{"formula": "hydrogen-occupied oxygen vacancy (one H) in a-In-Ga-Zn-O, metal atomic ratio In:Ga:Zn = 2:1:3", "xc": "HISS", "remark": "a learned potential made the glass; not checked against measurements; leaves out levels buried in the valence band; some of its traps are shallow in r2SCAN, and may ionise in a larger cell", "σ(occupied KS defect level) over sites, q = -1 [eV]": 0.44}
{"formula": "an O vacancy holding one H in amorphous In-Ga-Zn oxide (In:Ga:Zn = 1:2:1)", "xc": "HISS", "remark": "a learned potential made the glass; not checked against measurements; leaves out levels buried in the valence band; some of its traps are shallow in r2SCAN, and may ionise in a larger cell", "σ(occupied KS defect level) over sites, q = -1 [eV]": 0.47}
{"formula": "an O vacancy in amorphous InGaZnO4", "xc": "DD-PBE0", "remark": "a learned potential made the glass; may be too deep; leaves out levels buried in the valence band; some of its traps are shallow in r2SCAN, and may ionise in a larger cell", "σ(occupied KS defect level) over sites, q = 0 [eV]": 0.42}
{"formula": "V_O in amorphous In-Ga-Zn-O (In:Ga:Zn = 1:3:2 at. ratio)", "xc": "HSE06 (relaxed in HSE06)", "remark": "a learned potential made the glass; probably too shallow; leaves out levels buried in the valence band", "σ(occupied KS defect level) over sites, q = 0 [eV]": 0.26}
{"formula": "V_O in amorphous In-Ga-Zn-O (In:Ga:Zn = 1:3:6 at. ratio)", "xc": "DFT-HSE06", "remark": "a learned potential made the glass; probably too shallow; leaves out levels buried in the valence band; some of its traps are shallow in r2SCAN, and may ionise in a larger cell", "σ(occupied KS defect level) over sites, q = 0 [eV]": 0.43}
{"formula": "single H substituting for one O in amorphous In–Ga oxide of composition In:Ga = 1:1", "xc": "DFT-r2SCAN", "remark": "a learned potential made the glass; not checked against measurements; leaves out levels buried in the valence band; some of its traps are shallow in r2SCAN, and may ionise in a larger cell", "σ(occupied KS defect level) over sites, q = -1 [eV]": 0.38}
{"formula": "oxygen vacancy in amorphous gallium–zinc oxide (Ga:Zn atomic ratio 1:5)", "xc": "HSE06 (relaxed in HSE06)", "remark": "a learned potential made the glass; probably too shallow; leaves out levels buried in the valence band", "σ(occupied KS defect level) over sites, q = 0 [eV]": 0.34}
{"formula": "interstitial hydrogen in amorphous indium zinc oxide (In:Zn = 1:1)", "xc": "DFT-r2SCAN", "remark": "a learned potential made the glass; not checked against measurements; leaves out levels buried in the valence band; some of its traps are shallow in r2SCAN, and may ionise in a larger cell", "standard deviation over sites of the filled Kohn-Sham defect level (charge -1, as a hydroxyl beside two trapped electrons) [eV]": 0.27}
{"formula": "hydrogen-occupied oxygen vacancy (one H) in a-In-Ga-Zn-O, metal atomic ratio In:Ga:Zn = 4:2:3", "xc": "HISS", "remark": "a learned potential made the glass; not checked against measurements; leaves out levels buried in the valence band; some of its traps are shallow in r2SCAN, and may ionise in a larger cell", "σ(occupied KS defect level) over sites, q = -1 [eV]": 0.39}
{"formula": "single H substituting for one O in amorphous In–Zn oxide of composition In:Zn = 1:2", "xc": "HISS", "remark": "a learned potential made the glass; not checked against measurements; leaves out levels buried in the valence band; some of its traps are shallow in r2SCAN, and may ionise in a larger cell", "σ(occupied KS defect level) over sites, q = -1 [eV]": 0.48}
{"formula": "an O vacancy holding one H in amorphous In-Ga-Zn oxide (In:Ga:Zn = 1:4:1)", "xc": "DFT-HSE06", "remark": "a learned potential made the glass; not checked against measurements; leaves out levels buried in the valence band; some of its traps are shallow in r2SCAN, and may ionise in a larger cell", "σ(occupied KS defect level) over sites, q = -1 [eV]": 0.49}
{"formula": "one H trapped in an O vacancy in amorphous Ga2O3", "xc": "HISS", "remark": "a learned potential made the glass; not checked against measurements; leaves out levels buried in the valence band", "σ(occupied KS defect level) over sites, q = -1 [eV]": 0.60}
{"formula": "hydrogen-occupied oxygen vacancy (one H) in a-In-Ga-Zn-O, metal atomic ratio In:Ga:Zn = 3:2:1", "xc": "HISS", "remark": "a learned potential made the glass; not checked against measurements; leaves out levels buried in the valence band; some of its traps are shallow in r2SCAN, and may ionise in a larger cell", "σ(occupied KS defect level) over sites, q = -1 [eV]": 0.50}
{"formula": "interstitial hydrogen in amorphous indium gallium oxide (In:Ga = 1:2)", "xc": "HSE06 (relaxed in HSE06)", "remark": "a learned potential made the glass; not checked against measurements; leaves out levels buried in the valence band; some of its traps are shallow in r2SCAN, and may ionise in a larger cell", "standard deviation over sites of the filled Kohn-Sham defect level (charge -1, as a hydroxyl beside two trapped electrons) [eV]": 0.37}
{"formula": "an O vacancy holding one H in amorphous Ga-Zn oxide (Ga:Zn = 1:1)", "xc": "DFT-r2SCAN", "remark": "a learned potential made the glass; not checked against measurements; leaves out levels buried in the valence band; some of its traps are shallow in r2SCAN, and may ionise in a larger cell", "σ(occupied KS defect level) over sites, q = -1 [eV]": 0.42}
{"formula": "interstitial hydrogen in amorphous gallium zinc oxide (Ga:Zn = 1:2)", "xc": "DD-PBE0", "remark": "a learned potential made the glass; not checked against measurements; leaves out levels buried in the valence band; some of its traps are shallow in r2SCAN, and may ionise in a larger cell", "standard deviation over sites of the filled Kohn-Sham defect level (charge -1, as a hydroxyl beside two trapped electrons) [eV]": 0.47}
{"formula": "an O vacancy in amorphous In-Ga oxide (In:Ga = 2:1)", "xc": "DFT-HSE06", "remark": "a learned potential made the glass; probably too shallow; leaves out levels buried in the valence band; some of its traps are shallow in r2SCAN, and may ionise in a larger cell", "σ(occupied KS defect level) over sites, q = 0 [eV]": 0.40}
{"formula": "interstitial H in amorphous In-Ga-Zn oxide (In:Ga:Zn = 4:1:1)", "xc": "DFT-HSE06", "remark": "a learned potential made the glass; not checked against measurements; leaves out levels buried in the valence band; some of its traps are shallow in r2SCAN, and may ionise in a larger cell", "standard deviation over sites of the filled Kohn-Sham defect level (charge -1, as a hydroxyl beside two trapped electrons) [eV]": 0.41}
{"formula": "V_O in amorphous In-Ga-Zn-O (In:Ga:Zn = 10:1:1 at. ratio)", "xc": "HISS", "remark": "a learned potential made the glass; leaves out levels buried in the valence band; some of its traps are shallow in r2SCAN, and may ionise in a larger cell", "σ(occupied KS defect level) over sites, q = 0 [eV]": 0.55}
{"formula": "interstitial H in amorphous In-Ga-Zn oxide (In:Ga:Zn = 3:1:1)", "xc": "DD-PBE0", "remark": "a learned potential made the glass; not checked against measurements; leaves out levels buried in the valence band; some of its traps are shallow in r2SCAN, and may ionise in a larger cell", "standard deviation over sites of the filled Kohn-Sham defect level (charge -1, as a hydroxyl beside two trapped electrons) [eV]": 0.40}
{"formula": "a-In-Ga-Zn-O (In:Ga:Zn = 2:3:1) containing an H_i defect", "xc": "DFT-HSE06", "remark": "a learned potential made the glass; not checked against measurements; leaves out levels buried in the valence band; some of its traps are shallow in r2SCAN, and may ionise in a larger cell", "standard deviation over sites of the filled Kohn-Sham defect level (charge -1, as a hydroxyl beside two trapped electrons) [eV]": 0.56}
{"formula": "interstitial hydrogen in amorphous indium zinc oxide (In:Zn = 2:1)", "xc": "DFT-r2SCAN", "remark": "a learned potential made the glass; not checked against measurements; leaves out levels buried in the valence band; some of its traps are shallow in r2SCAN, and may ionise in a larger cell", "standard deviation over sites of the filled Kohn-Sham defect level (charge -1, as a hydroxyl beside two trapped electrons) [eV]": 0.29}
{"formula": "single H substituting for one O in amorphous In–Zn oxide of composition In:Zn = 5:1", "xc": "DFT-HSE06", "remark": "a learned potential made the glass; not checked against measurements; leaves out levels buried in the valence band; some of its traps are shallow in r2SCAN, and may ionise in a larger cell", "σ(occupied KS defect level) over sites, q = -1 [eV]": 0.31}
{"formula": "an O vacancy holding one H in amorphous In-Sn-Zn oxide (In:Sn:Zn = 3:1:2)", "xc": "HISS", "remark": "a learned potential made the glass; not checked against measurements; leaves out levels buried in the valence band; some of its traps are shallow in r2SCAN, and may ionise in a larger cell", "σ(occupied KS defect level) over sites, q = -1 [eV]": 0.38}